Simulation summary

1. C5 Si4 Sn1 (P3m1): PET-MAD-S 1.6 (machine-learned potential) shear modulus (Hill average) 149.0 GPa, Young's modulus (Hill average) 356.4 GPa, elastic constant C11 417.1 GPa, elastic constant C12 102.3 GPa, elastic constant C13 58.84 GPa, elastic constant C33 483.8 GPa
2. Al1 Ca1 Cu2 (R-3m): HSE12s (remark: without LO-TO splitting) highest zone-center phonon 311 cm-1
3. Lu2 S3 (Pnma): HSEsol calculated band gap 1.35 eV [experiment: Lu2 S3 (corundum, R-3c): band gap = 3.18 eV]
4. K5PdAgO2 (P4/mmm): MACE-MPA-0 (machine-learned potential) bulk modulus 16 GPa